Calculated properties

crystal  symmetry  case  theory  remark  result
wurtzite AlN  P63mc  As on N's site, charge +3, spin 1/2, about C1 symmetry, nucleus: Al with 3 N at 1.82 to 1.85 Å and 1 As at 2.51 Å, 2.51 Å from the atom with the most spin  DD-PBE0 on HSE06 geometries  the isotropic part lacks core polarization  isotropic ²⁷Al hyperfine coupling a -3.04 MHz; axial ²⁷Al hyperfine coupling b (A∥ = a + 2b) 6.43 MHz
complex of BBr2CH2CH3 with Zn(C2H5)Br formed when BBr3 and Zn(C2H5)2 exchange ligands in the gas phase  -  spin multiplicity 1  PBE0-D3(BJ)//ωB97X-D3(BJ)  not checked against measurements  enthalpy at 298 K relative to the separated reactants -175.4 kJ/mol
low-density amorphous InGaZnO4 (5.53 g/cm³)  -  O atom (bonded to 4 In; 3.24 Å from the defect) at an O vacancy holding one H (charge +1; as H on metal; the missing O was bonded to 2 In and 1 Zn; nearest metals In at 1.9 Å, In at 2.0 Å, In at 3.2 Å, Zn at 3.4 Å and In at 3.4 Å)  DFT (r2SCAN)  such values missed their lab check; a learned potential made the glass; includes a lasting rearrangement of the glass  quadrupole coupling C_Q of ¹⁷O 2.15 MHz; field-gradient asymmetry η 0.33
gas-phase oxidative addition Mo(CH2CHCH2)Cp(CO) + CH3CH2I → Mo(CH2CHCH2)(C2H5)CpI(CO)  -  -  PBE0-D3(BJ)//ωB97X-D3(BJ)  the same calculation in ωB97M-V missed its lab check on transition metals' reaction enthalpies  reaction enthalpy at 298 K -102.5 kJ/mol
Al adatom on freestanding monolayer 1T-PtSe2  -  -  hybrid DFT (HSE06)  depends on the cell's size; the same atoms are lower as another defect; such values missed their lab check  transition level above valence band (+1/0) 0.63 eV; transition level below conduction band (+1/0) 1.35 eV; transition level relative to the vacuum level (+1/0) -5.51 eV; transition level above valence band (0/-1) 1.68 eV; transition level below conduction band (0/-1) 0.30 eV; transition level relative to the vacuum level (0/-1) -4.46 eV
polar Pca2₁ HfO2 with cation-site fractions of 9.38% Sc and 9.38% P  -  fully relaxed Hf26Sc3P3O64 supercell, one special quasi-random structure  hybrid DFT (HSE06)  -  mean static permittivity (at fixed strain) 21.0; static permittivity along the long axis a (at fixed strain) 18.7; static permittivity along b (at fixed strain) 20.6; static permittivity along the polar axis c (at fixed strain) 23.9
wz-AlN with a cation-site La concentration of 16.7%  -  (0001) film, -1% biaxial strain, one Al40La8N48 SQS, single-domain  DFT-PBEsol  not checked against measurements  piezoelectric constant e33 1.16 C/m²; piezoelectric constant e31 -0.68 C/m²; piezoelectric constant e15 -0.67 C/m²; piezoelectric constant e31,f of a clamped film -1.10 C/m²
Mn diffusion along the Σ5(210)[001] STGB in fcc Cu  -  -  DFT (r2SCAN)  this method missed its lab check  energy of the substitutional Mn above the most stable state of Mn there 0.00 eV; energy of the pair of substitutional Mn and a vacancy on Cu sites above the most stable state of Mn there 0.13 eV; energy of the Mn interstitial or interstitialcy above the most stable state of Mn there 0.19 eV
hydroxylated monoclinic HfO2(-111), with 2.3 terminal OH and 2.3 bridging OH per nm²  -  reaction O-Hf(NEtMe)3* → O-HfH(NEtMe)2* + MeN=CHMe (β-hydride elimination; following O-H* + Hf(NEtMe)4 → O-Hf(NEtMe)3* + HNEtMe; the grafted Hf is bonded to two O of the surface), 1.31 nm² cell  rev-vdW-DF2//r²SCAN+rVV10  not checked against measurements  activation barrier 1.95 eV; reverse barrier (from the adsorbed products) 0.33 eV; overall barrier (largest rise from any state to a later one, desorption included) 2.08 eV
first saddle point on the reaction path for Ta–O bond rupture by H3PO4 in water-solvated TaO(OH)2-OTaO(OH)2 (cluster model for Ta2O5)  -  3 further explicit waters, etchant at 1 mol/L, a path on which the metal first binds the new group; at this point: Ta-O forms  ωB97M-V/SMD//B3LYP-D4  -  Ta-O Wiberg bond order (bond to the leaving group) 0.90; intrinsic atomic orbital charge on the central Ta 2.01 e; intrinsic atomic orbital charge on the leaving O -0.81 e; Ta-O Wiberg bond order (forming bond) 0.12
hydroxyl-terminated α-Al2O3(0001) (15.3 μ-OH/nm²)  -  gain peak (mostly the bend of OH bonded to two Al and Hf; the lower in wavenumber of 2 such) in the infrared difference spectrum (after less before, reacting groups only, field normal to the surface, 20 cm-1 line width) of the step O-H* + HfI4 → O-HfI3* + HI, cell area 1.4 nm²  r²SCAN+rVV10  not checked against measurements; the product may have lower forms  infrared intensity gained (per cell, as that of one line of the same height) 71 km/mol
amorphous oxide of In and Zn in the atomic ratio 1:3  -  O atom (of a hydroxyl; neighbours Zn at 2.09 Å (which has 4 O), Zn at 2.13 Å (5 O), In at 2.19 Å (6 O); H at 0.976 Å; 0.98 Å from the defect) at interstitial H (charge -1; as a hydroxyl; nearest metals Zn at 2.3 Å, Zn at 2.5 Å, Zn at 2.6 Å, In at 2.7 Å and Zn at 3.0 Å)  DFT (r2SCAN)  such values missed their lab check; a learned potential made the glass; it may ionize in a larger cell; metals trap two of the electrons, and in HSE06 such forms are almost never as stable as charge +1  quadrupole coupling C_Q of ¹⁷O -5.15 MHz; field-gradient asymmetry η 0.29